compound & space group & theory & formation energy [eV per atom] \\
\hline
tetragonal CsRh$_{4}$P$_{3}$ & P4/mmm, #123 & r²SCAN & -0.80 \\
tetragonal Y$_{2}$InTe$_{6}$ & I4/mmm, #139 & vdW-DF-cx & -0.84 \\
In2AlF9 & P321 & r²SCAN & -3.13 \\
hexagonal Pd$_{6}$SiAs$_{2}$ & P$\bar{6}$2m, #189 & r²SCAN & -0.51 \\
Cs2Cd3As3 & P4/nmm & r²SCAN & -0.43 \\
hexagonal LiYSn & P6$_{3}$mc, #186 & r²SCAN & -0.77 \\
rhombohedral Ca$_{2}$N (dicalcium nitride) & R$\bar{3}$m, #166 & r²SCAN & -0.90 \\
CsSrCl3 & Cmcm & r2SCAN+rVV10 & -2.69 \\
tetragonal RhCuH & P4/mmm, #123 & r²SCAN & 0.03 \\
YVO4 & I41/amd & r2SCAN+rVV10 & -3.33 \\
RbKSn2O3 & R-3m & HSE & -1.41 \\
AuCs$_{3}$Te$_{2}$ & Ibam, orthorhombic & r2SCAN+rVV10 & -0.93 \\